Ca3SSe2 (#164), at 0.5 GPa
functional: DFT-r2SCAN
volumetric strain: -0.875 %

ordered GaTe0.5S0.5 (#160), at 4 GPa
functional: r²SCAN+D3(BJ)
volumetric strain: -9.174 %

ordered Ga0.5Al0.5N (#166), at 16 GPa
functional: DFT-r2SCAN
volumetric strain: -5.326 %

ordered Sn0.5Ge0.5S0.5Se0.5 (#160), at 0.5 GPa
functional: DFT-r2SCAN
volumetric strain: -1.873 %

Co2NiAl (#123), at 6 GPa
functional: DFT-r2SCAN
volumetric strain: -2.933 %

CdI2-type HfTe2, at 1 GPa
functional: r²SCAN+D3(BJ)
volumetric strain: -3.624 %

ordered CdBr1.5Cl1.5 (#5), at 1.5 GPa
functional: DFT-PBEsol
volumetric strain: -22.97 %

YAsTe (#129), at 3 GPa
functional: DFT-PBEsol
volumetric strain: -3.721 %

ordered AlP0.75As0.25 (#160), at 2 GPa
functional: DFT-r2SCAN
volumetric strain: -2.168 %

LaHBrI (#160), at 1.5 GPa
functional: HSE06+D3
volumetric strain: -6.986 %

ordered Ba0.25Sr0.75NiSi (#107), at 1 GPa
functional: DFT-r2SCAN
volumetric strain: -3.479 %

GaAlNP (P3m1), at 3 GPa
functional: DFT-r2SCAN
volumetric strain: -2.496 %